{"formula": "TaNbC", "sg": "P3m1", "case": "(11-20) surface, 6.2 Å film", "xc": "GGA-PBEsol", "mean distance to the nearest neighbour [Å]": 2.103, "distance between the film's outermost nuclei [Å]": 4.539, "shortest distance between two atoms [Å]": 2.071}
{"formula": "Ba2MnO3", "sg": "C2/c", "xc": "GGA-PBE", "remark": "not the ground state", "magnetic moment [μB/atom]": 0.83}
{"formula": "tetragonal WReO6", "sg": "P4/mmm", "case": "chlorine replacing oxygen (next to 2 W), 16.7% Cl-doped", "xc": "r²SCAN", "density of states within about 0.4 eV of the Fermi level [states/eV per atom]": 0.401}
{"formula": "trigonal Au3MgZn2", "sg": "P-3m1", "xc": "GGA-PBEsol", "volume [Å³/atom]": 16.0}